monoclinic P21/c ZrO₂ co-doped with Ga (12.5%) and Ta (12.5%) on the cation sublattice, unstressed, disorder represented by a single Zr₂₄Ga₄Ta₄O₆₄ quasirandom cell by r2SCAN+rVV10 => average effective coordination number of Ga 5.3, mean bond distance of Ga to its bonded neighbours 1.991 Å, average effective coordination number of Zr 6.5, mean bond distance of Zr to its bonded neighbours 2.130 Å, average effective coordination number of Ta 6.4, mean bond distance of Ta to its bonded neighbours 2.030 Å
gaseous GaCl2(NH3)⁻, singlet, in loosely held pieces, anion of: amminedichlorogallium by ωB97X-D3(BJ) => charge on the Ga atom from Hirshfeld population analysis (HPA) -0.02 e, Hirshfeld atomic charge of each Cl -0.44 e
gaseous Hdmpd, name: 2,4-dimethyl-1,3-pentadiene by B2GP-PLYP-D3(BJ)//ωB97X-D3(BJ) => first vertical ionization energy 8.38 eV, adiabatic ionization potential 7.87 eV
Ru(acac)(CO)₂(ads) on Ru(10-15), acac: acetylacetonate by rev-vdW-DF2 (remark: this method missed its lab check; some starts fell apart, so it may be short-lived) => energy of formation from Ru(s), CH₄(g), H₂O(g) and H₂(g) 5.30 eV